Calculated properties

β-Si3N4(0001) with 6.0 NH2 and 6.0 NH per nm², etch step (*N)2(*NH)TiF + HCl(g) → (*N)2TiClF···*NH2 (HCl adding across the Ti-N back bond (to *NH); Ti in place of the reacting Si atom), 1.50 nm² cell | r²SCAN+rVV10 | product Ti-Cl bond length (new bond): 2.47 Å | product N-H bond length (new bond): 1.04 Å